Computed values

| Crystal | Symmetry | Theory | Remark | Total magnetic moment per atom [μB/atom] |
|---|---|---|---|---|
| Pr6O8Se | P-31m | DFT (r2SCAN) | 4f moments left out | 0.00 |
| MnBaGe | P4/nmm | DFT (r2SCAN) | - | 0.00 |
| LuZrTc4 | P63mc | DFT (r2SCAN) | - | 0.00 |
| Pd3Mg5Ca2 | P4/mbm | DFT (r2SCAN) | - | 0.00 |
| TcSmPO | P4/nmm | DFT (r2SCAN) | 4f moments left out | 0.00 |
| Be3Mn2B | P63/mmc | DFT (r2SCAN) | - | 0.00 |
| KSCl6 | R-3m | DFT (r2SCAN) | - | 0.00 |
| Ag2BaAs2 | I4/mmm | DFT (r2SCAN) | - | 0.00 |
| Na2PtS2 | Cmc21 | r2SCAN+rVV10 | - | 0.00 |
| La2GeBr2 | P-3m1 | r2SCAN+rVV10 | - | 0.00 |
| Y2PBr2 | P-3m1 | optB86b-vdW | - | 0.00 |
| GaAlS3 | Cc | r2SCAN+rVV10 | - | 0.00 |
| LiCsBr2 | P4/nmm | DFT (r2SCAN) | - | 0.00 |
| GaCuPd2 | I4/mmm | DFT (r2SCAN) | - | 0.00 |
| CaBaTe2S6 | R3 | r2SCAN+rVV10 | - | 0.00 |
| HgI2O6 | P21 | HSE06+D3 | - | 0.00 |